Simulation summary

When bis(dimethylamino)dimethylsilane adsorbed on clean c-TaN(100), distorted (1.54 nm² slab cell, gas phase at 10 Pa) is calculated with transition-state theory on optB88-vdW//r²SCAN+rVV10 (remark: not checked against measurements; a structure isn't fully relaxed; its electronic state is in doubt; the ideal slab's distortion is peculiar to this cell), the log10 of the equilibrium fractional coverage by the intact molecule, ignoring reactions (250 °C) is 0.0.
When the reaction N-H* + HfCp(NMe2)3 → N-Hf(C5H5)(NMe2)2* + HNMe2 (HfCp(NMe2)3 = (cyclopentadienyl)tris(dimethylamido)hafnium) on Si(100)-2×1 fully covered by H–Si–Si–NH2 dimers with the same orientation along the row (1.18 nm² of surface per supercell) is calculated with rev-vdW-DF2//r²SCAN+rVV10 (remark: r2SCAN+rVV10 missed its lab check on barriers), the activation barrier (from the adsorbed state) is 0.55 eV and the transition-state energy (relative to the separated reactants) is -0.11 eV.
When bis(N,N'-diisopropylacetamidinato)manganese adsorbed on pristine (100) surface of TiN (1.78 nm² of surface per supercell) is calculated with RPBE//r²SCAN+rVV10 (remark: not checked against measurements), the molecular adsorption energy (negative if bound) is 1.92 eV.
We ran r²SCAN+rVV10 on Mo(CO)6 adsorbed on clean β-Mo2N-type tetragonal W2N(001) (1.46 nm² of surface per supercell) (remark: a lower, reacted state exists; its electronic state is in doubt; the slab has a lower form) and found that its shortest distance from the molecule's C to the surface's W is 1.99 Å, its shortest distance from the molecule's O to the surface's W is 2.08 Å, its elongation of the molecule's most stretched Mo-C bond on adsorption is 15 % and its net Bader charge of the adsorbed molecule is -2.58 e.
When (tert-butyl)phosphine adsorbed on Ge(100)-2×1:H, with a single H on every dimer atom (1.28 nm² slab cell, gas phase at 10 Pa) is calculated with transition-state theory on ωB97M-V//r²SCAN+rVV10 (remark: not checked against measurements), the log10 of the equilibrium fractional coverage by the intact molecule, ignoring reactions (250 °C) is -8.6.
When bis(ethylcyclopentadienyl)ruthenium adsorbed on bare TiC(100) (1.21 nm² cell) is calculated with RPBE//r²SCAN+rVV10 (remark: not checked against measurements), the molecular adsorption energy (negative if bound) is 0.51 eV.
We ran transition-state theory on r²SCAN+rVV10 on MoO2Cl2 adsorbed on a full inhibitor layer of pyridine (bound by pyridine → C5H4N* + ½ H2; 4.2 per nm²), less one molecule per cell, on bare Pt(111) (1.67 nm² cell) (remark: not checked against measurements; with estimated vibrations) and found that its Arrhenius activation energy of molecular desorption (400 °C) is 1.61 eV, its log10 of the prefactor of molecular desorption in s⁻¹ (400 °C) is 17.4, its log10 of the rate constant of molecular desorption in s⁻¹ (250 °C) is 1.8, its log10 of the rate constant of molecular desorption in s⁻¹ (400 °C) is 5.3 and its log10 of the rate constant of molecular desorption in s⁻¹ (550 °C) is 7.5.
When the reaction C4H12NSi* → CH3* + C3H9NSi* at a full inhibitor layer of (dimethylamino)trimethylsilane (bound by SiMe3(NMe2) → SiC4H12N* + CH3*; 1.1 per nm²) on bare W-terminated WC(0001) (0.88 nm² of surface per supercell) is calculated with transition-state theory on r²SCAN+rVV10 (remark: this method missed its lab check on layers' densities and losses; faster ways of decomposing weren't searched; the product can fall back, so it assumes a further step that takes 1 s; the products may lie far above their lowest places; with estimated vibrations), the log10 of the net rate per site in s⁻¹, ignoring competing reactions (150 °C) is -0.3, the log10 of the net rate per site in s⁻¹, ignoring competing reactions (250 °C) is -0.3, the log10 of the net rate per site in s⁻¹, ignoring competing reactions (350 °C) is -0.3 and the log10 of the net rate per site in s⁻¹, ignoring competing reactions (450 °C) is -0.3.